Simulation summary

Compound, System, Functional, Remark, "Common logarithm of the forward reaction rate coefficient (per second, from the adsorbed state) at 250 °C"
bare TiN(100), "reaction Mn(iPr-amd)2 → Mn(iPr-amd)* + iPr-amd* (Mn(iPr-amd)2 = bis(N,N'-diisopropylacetamidinato)manganese) at a full inhibitor layer of aniline (bound by aniline → C6H6N* + ½ H2; 4.5 per nm²), 1.78 nm² cell, gas at 10 Pa", transition-state theory on optB88-vdW//r2SCAN+rVV10, "not checked against measurements; a structure isn't fully relaxed; a surface atom is drawn up, over an unknown barrier; from a constrained structure, not a true saddle; with estimated vibrations", -59.4
amorphous HfO2 with 6.7 OH per nm², "reaction O-[C3H9Si]* + InMe3 → O-InMe2* + [C3H9Si]Me (InMe3 = trimethylindium) at a full inhibitor layer of (dimethylamino)trimethylsilane (bound by SiMe3(NMe2) + H* → SiC3H9* + C2H7N; 2.5 per nm²), less one molecule per cell,, 1.19 nm² cell, gas at 10 Pa", transition-state theory on HSE06-D3(BJ)//r2SCAN+rVV10, not checked against measurements; one patch of a glass that a learned potential made; with estimated vibrations, -11.9